DFT results

compound, space group, system, method, remark, result
HfZn₂, No. 194, -, PBEsol, -, shear modulus 70 GPa; Young's modulus 177 GPa
ZnHfN2, Pna21, (320) surface, r2SCAN, may be polar, surface energy 2.0 J/m²